DFT results

Crystal; Symmetry; System; Theory; Remark; Result
tetragonal CN4Ti5; I4/mmm, #139; neutral C vacancy, 50 atoms/cell; GGA-PBEsol; -; mean density of states in a window of roughly ±0.4 eV centred on E_F 0.390 states/eV per atom
NiCuAl2; Fm-3m; (110) surface, 4.1 Å film; PET-OMat-S (machine-learned potential); -; specific surface energy 1.27 J m⁻²
monoclinic Nb2PdTe6; C2/m, #12; 2D slab, thickness 1 layer; HSE06+D3(BJ); doubtful: it includes the strain energy of another functional's geometry; E_f -0.28 eV per atom
tetragonal Ga5HfMg2 (100) surface; I4/mmm, #139; thickness t = 6.0 Å; r²SCAN; -; "mean NN distance 2.877 Å; vertical distance between the film's topmost and bottommost nuclei 4.628 Å; shortest interatomic distance d_min 2.756 Å"
orthorhombic AlPt2 (100) surface; Pnma, #62; thickness t = 10.8 Å; GGA-PBEsol; -; specific surface energy 2.14 J m⁻²
orthorhombic AuCu2Zn; Pmm2, #25; In-on-Zn substitution, substituted fraction x = 1/8; PET-OMat-S (machine-learned potential); -; energy of substitution 0.47 eV
BaV2O6; C2/m; (010) surface, 3.7 Å film; GGA-PBEsol; -; electron affinity (EA) 4.26 eV
orthorhombic Ge4NiRu; Fmmm, #69; neutral Ge vacancy, 24-atom supercell, referenced to the pure elements; r²SCAN+rVV10; -; ΔE_f 1.20 eV
orthorhombic Cd3Hg2SeTe4 (100) surface; Imm2, #44; thickness t = 4.6 Å; GGA-PBEsol; -; specific surface energy 0.20 J m⁻²
β1-Ni3Si; -; Pb-on-Si substitution, substituted fraction x = 1/8; r²SCAN; -; energy of substitution 3.07 eV
orthorhombic CeGa6Ir2La; Amm2, #38; -; PET-OMat-S (machine-learned potential); -; volume 19.9 Å3/atom
orthorhombic AlLiSe2 (010) surface; Pna21, #33; thickness t = 4.1 Å; r²SCAN; -; VBM depth below vacuum 6.31 eV